Task: estimate the hybrid DFT (HSE06) result for the (V_O + Si_Hf) complex in ordered Hf0.5Zr0.5O2 (No. 7) (polar orthorhombic phase, Hf and Zr in alternate (001) planes, charge +1, spin 1/2, on the O site with 2 Hf and 2 Zr at a mean 2.19 Å, about C1 symmetry, nucleus: Zr with 6 O at 2.06 to 2.27 Å, 3.4 Å from the atom with the most spin) (remark: hardly checked against measurements for such a metal; this charge is never the stable one; much of the isotropic part may be the PAW potential's error; the isotropic part is numerically unsure by about 3 MHz; the orbital term is left out, and may be large; the isotropic part lacks core polarization).
Answer: principal ⁹¹Zr hyperfine value (smallest in size) 2.21 MHz, principal ⁹¹Zr hyperfine value (middle in size) 6.47 MHz and principal ⁹¹Zr hyperfine value (largest in size) -21.7 MHz

Q: What does hybrid DFT (HSE06) give for Cl on O's site next to La on Zr's site in monoclinic ZrO2 (P21/c) (charge +1, spin 1/2, on the O site with 3 Zr at a mean 2.09 Å, about C1 symmetry, nucleus: Zr with 7 O at 2.06 to 2.26 Å, 2.26 Å from the atom with the most spin) (remark: this charge is never the stable one; the isotropic part is numerically unsure by about 3 MHz; the isotropic part lacks core polarization)?
A: The principal ⁹¹Zr hyperfine value (smallest in size) is 6.52 MHz, the principal ⁹¹Zr hyperfine value (middle in size) is 6.73 MHz and the principal ⁹¹Zr hyperfine value (largest in size) is 7.72 MHz.